{"formula": "a free-standing (011) film of 8 cation layers cut from polar orthorhombic (Pca21) ZrO2", "case": "polar axis c, with 1 × (O added as a peroxide) on each face per 38 Å² cell, faces named by its polarization as cut", "xc": "HSE06 on r2SCAN+rVV10 geometries", "remark": "not checked against measurements; the film left that phase as it relaxed, and what it became depends on the search; the bare film is only metastable", "energy change from the bare film (per O added as a peroxide, taking up O2, negative if favorable) [eV]": -0.668}
{"formula": "freestanding (001)-oriented Hf₀.₅Zr₀.₅O₂ thin film 3 cation layers thick, cut from the ferroelectric orthorhombic Pca2_1 phase", "case": "polar axis c, Hf and Zr in alternate planes, 1×2 cell, with 1 × (O²⁻ added on the positive face and O²⁻ taken off on the negative face) per 53 Å² cell", "xc": "one-shot HSE06 on r2SCAN+rVV10 orbitals and geometries", "remark": "not checked against measurements; the bare film is only metastable; it may have no barrier to the lower form; only metastable", "energy change from the bare film (per pair of charges put on the faces, negative if favorable) [eV]": -2.053, "change in ionisation energy from the bare film (from the bulk band edge, mean of both faces) [eV]": 0.62}
{"formula": "freestanding (011)-oriented HfO₂ thin film 8 cation layers thick, cut from the ferroelectric orthorhombic Pca2_1 phase", "case": "polar axis c, 1×2 cell, with 1 × (F⁻ added on the positive face and O replaced by F on the negative face) per 74 Å² cell", "xc": "PBEsol on r2SCAN+rVV10 geometries", "remark": "not checked against measurements; includes the effect of the field from its faces' net charge; the bare film is only metastable", "energy change from the bare film (per pair of charges put on the faces, taking up HF and giving off H2O, negative if favorable) [eV]": -4.391}